At the DFT (LDA) level, a (1 1 0)-oriented surface of NaCl-type InTe (slab thickness = 17.4 Å) (remark: doubtful: it includes the strain energy of another functional's geometry) shows a surface energy of 0.53 J/m2.
According to DFT-PBE, the (010) surface of Al4PAs3 [Cm] (10.0 Å film) has a surface energy of 0.74 J/m2.